GaSc₂Zn, thin film exposing the (110) face, about 9 Å thick, with Au for the outermost Ga by DFT-r2SCAN -> density of states N(E) averaged over approximately EF ± 0.2 eV 0.711 states/eV per atom
Au₂TiZn₂ [Cmcm, no. 63] by HSEsol -> density of states N(E) averaged over approximately EF ± 0.2 eV 0.313 states/eV per atom
Ni₂Pt₂W [C2/m, no. 12], (100) surface, 9.0 Å film by DFT-PBEsol -> density of states N(E) averaged over approximately EF ± 0.2 eV 0.895 states/eV per atom
P₂Pt₂SrY [P3̄m1, no. 164], (112̄0) surface, 8.2 Å film by DFT-HSE06 -> density of states N(E) averaged over approximately EF ± 0.2 eV 0.331 states/eV per atom
Ti5Pd3 [P4/mmm], (110) surface, 8.2 Å film by vdW-DF2 -> density of states N(E) averaged over approximately EF ± 0.2 eV 1.323 states/eV per atom
MnPt₆Ti₅ [Immm, no. 71], (001) surface, 17.6 Å film by BEEF-vdW -> density of states N(E) averaged over approximately EF ± 0.2 eV 1.078 states/eV per atom, DOS spin polarization near EF -5.04 %, maximum spin magnetic moment on a single atom 3.499 μ_B
TeY₅, thin film exposing the (110) face, about 13 Å thick, with Sc for the outermost Y by DFT-PBEsol -> density of states N(E) averaged over approximately EF ± 0.2 eV 1.463 states/eV per atom
ordered Hf₀.₅Ti₀.₅Se₁.₅Te₀.₅ [Pm, no. 6], two-dimensional crystal, 1 layer by rVV10 -> density of states N(E) averaged over approximately EF ± 0.2 eV 0.290 states/eV per atom
FeIn2Se4 [I-42m], (101) surface, 15.4 Å film by DFT-PBEsol -> density of states N(E) averaged over approximately EF ± 0.2 eV 0.387 states/eV per atom, DOS spin polarization near EF -99.57 %, maximum spin magnetic moment on a single atom 3.138 μ_B
Cu₈Pt [I4/mmm, no. 139] by DFT-r2SCAN -> density of states N(E) averaged over approximately EF ± 0.2 eV 0.282 states/eV per atom
Au₂NiZn₃, thin film exposing the (101) face, about 9 Å thick (on the ordered crystal's own axes), with Pt for the outermost Au by DFT-r2SCAN (remark: doubtful) -> density of states N(E) averaged over approximately EF ± 0.2 eV 0.327 states/eV per atom
CaAu2AgZn2 [P-3m1], (10-10) surface, 7.7 Å film by DFT-HSE06 (remark: doubtful) -> density of states N(E) averaged over approximately EF ± 0.2 eV 0.257 states/eV per atom
Ga₃Sr₂Zn₆, thin film exposing the (101̄0) face, about 13 Å thick (on the ordered crystal's own axes), with Al for the outermost Ga by SOGGA -> density of states N(E) averaged over approximately EF ± 0.2 eV 0.430 states/eV per atom
Al₃V₄ [I4/mmm, no. 139] by DFT-r2SCAN -> density of states N(E) averaged over approximately EF ± 0.2 eV 0.539 states/eV per atom
CaPd₂Sn, thin film exposing the (001) face, about 11 Å thick (on the ordered crystal's own axes), with Mg for the outermost Ca by N12 -> density of states N(E) averaged over approximately EF ± 0.2 eV 0.446 states/eV per atom
Ga4S3Te3 [Cm], sheet, 2 layers by HSE06+D3(BJ) -> density of states N(E) averaged over approximately EF ± 0.2 eV 0.132 states/eV per atom
NbV6Mo2 [C2/m], (001) surface, 8.7 Å film by rev-vdW-DF2 -> density of states N(E) averaged over approximately EF ± 0.2 eV 1.413 states/eV per atom
dicobalt nitride [Pnnm, no. 58], (100) surface, 4.2 Å film by TASK (remark: doubtful: the average over energy may be far from the value at the Fermi level itself, and can even change the other way) -> density of states N(E) averaged over approximately EF ± 0.2 eV 0.922 states/eV per atom
WMo2Al8 [C2/m], (100) surface, 13.5 Å film by DFT-PBEsol -> density of states N(E) averaged over approximately EF ± 0.2 eV 0.492 states/eV per atom
Pd₂Te₃, thin film exposing the (101̄0) face, about 11 Å thick, with Se for the outermost Te by DFT-r2SCAN -> density of states N(E) averaged over approximately EF ± 0.2 eV 0.333 states/eV per atom
Ru₅YZr₄ [P4/mmm, no. 123], (110) surface, 9.2 Å film by r²SCAN+rVV10 -> density of states N(E) averaged over approximately EF ± 0.2 eV 0.852 states/eV per atom
Al₂GeLa₈ [C2/m, no. 12], (001) surface, 20.1 Å film by DFT (LDA) -> density of states N(E) averaged over approximately EF ± 0.2 eV 1.015 states/eV per atom
Ga₅NiPdSr [Imm2, no. 44], (010) surface, 10.7 Å film by DFT (LDA) -> density of states N(E) averaged over approximately EF ± 0.2 eV 0.489 states/eV per atom
LaYInGa [F-43m], (110) surface, 10.5 Å film by r²SCAN+SOC -> density of states N(E) averaged over approximately EF ± 0.2 eV 0.695 states/eV per atom